Calculated properties

CoGaAl (P2/m, no. 10) / DFT (r2SCAN) / density: 5.99 g/cm3 / energy above the lowest-energy combination of other phases: 41 meV per atom / cohesive energy Ec: 4.04 eV atom⁻¹ / density of states at the Fermi level: 0.27 per eV per atom
SrSc2O4 (Pnma) / DFT (r2SCAN) / density: 4.60 g/cm3 / energy above the lowest-energy combination of other phases: -42 meV per atom / cohesive energy Ec: 6.68 eV atom⁻¹ [measured: density = 4.59 g/cm³]
VMoS4F (P1, no. 1) / r2SCAN+rVV10 / density: 3.90 g/cm3 / energy above the lowest-energy combination of other phases: 73 meV per atom / cohesive energy Ec: 4.74 eV atom⁻¹ / density of states at the Fermi level: 0.25 per eV per atom
Mn5Al2Si3 (C2/m) / DFT (r2SCAN) / density: 5.44 g/cm3 / energy above the lowest-energy combination of other phases: 63 meV per atom / cohesive energy Ec: 4.02 eV atom⁻¹ / density of states at the Fermi level: 0.54 per eV per atom
Cs2AuBi (P4_2/m, no. 84) / DFT (r2SCAN) / density: 6.13 g/cm3 / energy above the lowest-energy combination of other phases: 12 meV per atom / cohesive energy Ec: 2.30 eV atom⁻¹
CuMgCoO3 (P2_1/m, no. 11) / r2SCAN+U / density: 5.55 g/cm3 / energy above the lowest-energy combination of other phases: 32 meV per atom
La12Fe6Sn (Im-3, no. 204) / DFT (r2SCAN) / density: 6.41 g/cm3 / energy above the lowest-energy combination of other phases: 153 meV per atom / cohesive energy Ec: 4.09 eV atom⁻¹ / density of states at the Fermi level: 0.95 per eV per atom
LiCoRh2F12 (R-3, no. 148) / r2SCAN+U+rVV10 / density: 4.49 g/cm3 / energy above the lowest-energy combination of other phases: 4 meV per atom / density of states at the Fermi level: 0.44 per eV per atom
Pt2FeGa (I4/mmm, no. 139) / DFT (r2SCAN) / density: 15.03 g/cm3 / energy above the lowest-energy combination of other phases: 56 meV per atom / cohesive energy Ec: 5.18 eV atom⁻¹ / density of states at the Fermi level: 0.32 per eV per atom
La2Yb2Te5 (P2_1/m, no. 11) / r2SCAN+rVV10 / density: 6.96 g/cm3 / energy above the lowest-energy combination of other phases: 43 meV per atom / cohesive energy Ec: 4.65 eV atom⁻¹ / density of states at the Fermi level: 0.67 per eV per atom
Co3Se4 (tricobalt tetraselenide) (Cmmm, no. 65) / DFT (r2SCAN) / density: 6.37 g/cm3 / energy above the lowest-energy combination of other phases: 153 meV per atom / cohesive energy Ec: 3.66 eV atom⁻¹ / density of states at the Fermi level: 0.56 per eV per atom [measured: Co3Se4 (bornhardtite, Fd-3m): density = 6.17 g/cm³]
Ti3Nb2Fe3Ru2Sb5 (Imm2) / DFT (PBEsol) / density: 8.15 g/cm3 / energy above the lowest-energy combination of other phases: 88 meV per atom / density of states at the Fermi level: 1.05 per eV per atom
BaMnFe4O8 (P-31m, no. 162) / r2SCAN+U / density: 4.95 g/cm3 / energy above the lowest-energy combination of other phases: 30 meV per atom
Pt2IrO6 (P21/c) / DFT (r2SCAN) / density: 11.68 g/cm3 / energy above the lowest-energy combination of other phases: 16 meV per atom / cohesive energy Ec: 4.67 eV atom⁻¹ / density of states at the Fermi level: 0.09 per eV per atom
SnMo2Se5 (P312, no. 149) / r2SCAN+rVV10 / density: 6.35 g/cm3 / energy above the lowest-energy combination of other phases: 32 meV per atom / cohesive energy Ec: 4.28 eV atom⁻¹
FeNi4 (I4/m, no. 87) / DFT (r2SCAN) / density: 8.95 g/cm3 / energy above the lowest-energy combination of other phases: 44 meV per atom / cohesive energy Ec: 4.72 eV atom⁻¹ / density of states at the Fermi level: 1.01 per eV per atom [measured: Fe0.2Ni0.8 (alloy, fcc, Fm-3m): density = 8.65 g/cm³ (298 K)]